diamond (C), germanium on a lattice site paired with a monovacancy (Ge_C–V_C), charge +1, spin 1/2, about C2h symmetry, nucleus: Ge with 6 C at 2.02 to 2.04 Å, part of the defect, 2.02 Å from the atom with the most spin by DD-PBE0 on HSE06 geometries (remark: the sign means little, as η is near 1) → germanium-73 quadrupole coupling constant (QCC) 16.9 MHz
rutile GeO2 (P42/mnm), Os on Ge's site, charge +1, spin 3/2, about D2h symmetry, nucleus: Ge with 6 O at 1.85 to 1.90 Å, 3.47 Å from the atom with the most spin, mean of 4 alike by DD-PBE0 on HSE06 geometries (remark: the ground state is unsure) → germanium-73 quadrupole coupling constant (QCC) 15.6 MHz, net spin within the atom's Voronoi cell 0.003 electrons
β-Ga2O3 (C2/m, #12), germanium dopant on a gallium site paired with a zinc dopant on a gallium site (Ge_Ga–Zn_Ga), charge +1, spin 1/2, on the Ga site with 4 O at a mean 1.84 Å and the Ga site with 4 O at a mean 1.84 Å, about C1 symmetry, nucleus: Ge with 4 O at 1.74 to 1.78 Å, part of the defect, 4.73 Å from the atom with the most spin by PBEsol on HSE06 geometries → germanium-73 quadrupole coupling constant (QCC) -18.4 MHz, net spin within the atom's Voronoi cell 0.000 electrons
sapphire (Al2O3), germanium dopant on an aluminum site paired with a silicon dopant on an aluminum site (Ge_Al–Si_Al), charge -1, spin 1/2, about C3 symmetry, nucleus: Ge with 3 O at 2.04 Å, part of the defect and with the most spin by DD-PBE0 on HSE06 geometries (remark: this charge is never the stable one) → germanium-73 quadrupole coupling constant (QCC) 159 MHz, net spin within the atom's Voronoi cell 0.562 electrons
4H-SiC (P63mc, #186), fluorine dopant on a carbon site paired with a germanium dopant on a silicon site (F_C–Ge_Si), 4H polytype, charge 0, spin 1/2, on the hexagonal site of Si and the quasi-cubic site of C, about C1 symmetry, nucleus: Ge with 3 C at 1.95 to 2.06 Å, part of the defect, 3.53 Å from the atom with the most spin by r²SCAN on HSE06 geometries → germanium-73 quadrupole coupling constant (QCC) -24.9 MHz, net spin within the atom's Voronoi cell 0.006 electrons
wurtzite AlN, beryllium dopant on an aluminum site paired with a germanium dopant on an aluminum site (Be_Al–Ge_Al), charge +1, spin 1/2, about C1 symmetry, nucleus: Ge with 4 N at 1.87 to 1.88 Å, part of the defect, 3.75 Å from the atom with the most spin by r²SCAN on HSE06 geometries (remark: the sign means little, as η is near 1) → germanium-73 quadrupole coupling constant (QCC) -10.1 MHz
cubic Y2O3 (Ia-3, #206), germanium dopant on an yttrium site paired with interstitial oxygen (Ge_Y–O_i), charge 0, spin 1/2, on the Y site with 6 O at a mean 2.28 Å, about C1 symmetry, nucleus: Ge with 4 O at 1.75 to 1.81 Å, part of the defect, 3.83 Å from the atom with the most spin by DD-PBE0 on HSE06 geometries (remark: this charge is never the stable one) → germanium-73 quadrupole coupling constant (QCC) 31.7 MHz, net spin within the atom's Voronoi cell 0.010 electrons